Calculated properties

Si₃H₈(ads) → SiH₃SiHSiH₃(ads) + H(ads) on TaSi₂(101̄2) (Si termination, Si precoverage 11.8 nm⁻²) (supercell area of 1.53 nm²) was studied in RPBE//rev-vdW-DF2, where its reverse activation barrier from the separately adsorbed products equals 1.98 eV and its energy of the transition state relative to the gas-phase reactant equals 1.01 eV.